Compound & Symmetry & Method & Result & experiment \\
\hline
NaNiF$_4$ & P2$_1$/c, #14 & r²SCAN+U shifted to the HSE06 gap & principal index of refraction at λ = 589 nm with vibration direction 46° from c 1.66; n (E ∥ b, λ = 589 nm) 1.74; refractive index n at 30° from [100] (λ = 589 nm) 1.76 & - \\
Ba$_2$Re$_6$S$_{11}$ & R$\bar{3}$c, #167 & r²SCAN shifted to the HSE06 gap & ordinary refractive index at 589 nm 3.44; n$_c$(589 nm) 3.89 & - \\
KFe$_3$(HAsO$_4$)$_2$(AsO$_4$)$_2$ & C2/c, #15 & r²SCAN+U shifted to the HSE06 gap & refractive index along c* at a wavelength of 589 nm 1.81; n (E ∥ b, λ = 589 nm) 1.84; refractive index along the a axis at 589 nm 1.85 & - \\
anglesite (PbSO4) & Pnma & r²SCAN shifted to the HSE06 gap+SOC & refractive index along the a axis at 589 nm 1.95; n (E ∥ b, λ = 589 nm) 1.92; n$_c$(589 nm) 1.93 & refractive index 1.88 (anglesite, at 589 nm, single value), refractive index 1.8823 (anglesite, at 589 nm, anisotropic crystal) \\
Na2S2O6·2H2O & Pnma & r²SCAN shifted to the HSE06 gap & refractive index along the a axis at 589 nm 1.56; n (E ∥ b, λ = 589 nm) 1.57; n$_c$(589 nm) 1.58 & refractive index 1.4953 (single listed value), refractive index 1.482 \\
Ta2Co2AlSb & I-42d & r²SCAN shifted to the HSE06 gap & ordinary refractive index at 589 nm 5.76; n$_c$(589 nm) 5.94 & - \\
C26H48Cl2P2Pd & P1 & r²SCAN+rVV10 shifted to the HSE06 gap & refractive index at 589 nm for light polarized at 46° to b 1.68; refractive index n at 22° from [100] (λ = 589 nm) 1.74; principal index of refraction at λ = 589 nm with vibration direction 30° from c 1.77 & - \\
C8H14N2O9 & P21 & r²SCAN+rVV10 shifted to the HSE06 gap & refractive index n at 40° from [100] (λ = 589 nm) 1.55; principal index of refraction at λ = 589 nm with vibration direction 44° from c 1.64; n (E ∥ b, λ = 589 nm) 1.67 & - \\
CsYW$_2$O$_8$ & P$\bar{3}$m1, #164 & r²SCAN shifted to the HSE06 gap & ordinary refractive index at 589 nm 1.72; n$_c$(589 nm) 1.76 & - \\
C$_{14}$H$_9$Cl$_2$N$_3$O$_3$S & P$\bar{1}$, #2 & r²SCAN+rVV10 shifted to the HSE06 gap & refractive index n at 32° from [100] (λ = 589 nm) 1.70; principal index of refraction at λ = 589 nm with vibration direction 18° from c 2.12; refractive index at 589 nm for light polarized at 40° to b 2.22 & - \\
CaAuP & Pnma & r²SCAN shifted to the HSE06 gap & refractive index along the a axis at 589 nm 5.08; n (E ∥ b, λ = 589 nm) 3.96; n$_c$(589 nm) 4.31 & - \\
zinc uranate & Cmmm, #65 & r²SCAN shifted to the HSE06 gap & refractive index along the a axis at 589 nm 2.31; n (E ∥ b, λ = 589 nm) 2.08; n$_c$(589 nm) 2.34 & - \\
Na$_6$MnTe$_4$ & P6$_3$mc, #186 & r²SCAN+rVV10 shifted to the HSE06 gap & ordinary refractive index at 589 nm 2.38; n$_c$(589 nm) 2.39 & - \\
Na$_2$LaBiS$_4$ & P2/m, #10 & r²SCAN+rVV10 shifted to the HSE06 gap & index of refraction at 589 nm approximately perpendicular to the bc-plane 2.60; principal index of refraction at λ = 589 nm with vibration direction 4° from c 2.80; n (E ∥ b, λ = 589 nm) 2.85 & - \\
C$_6$H$_5$N$_5$ & Cc, #9 & r²SCAN+rVV10 shifted to the HSE06 gap & refractive index n at 29° from [100] (λ = 589 nm) 1.53; n (E ∥ b, λ = 589 nm) 2.12; principal index of refraction at λ = 589 nm with vibration direction 33° from c 2.16 & - \\
KCuThSe$_3$ & Cmcm, #63 & r²SCAN+rVV10 shifted to the HSE06 gap & refractive index along the a axis at 589 nm 2.70; n (E ∥ b, λ = 589 nm) 2.44; n$_c$(589 nm) 2.72 & - \\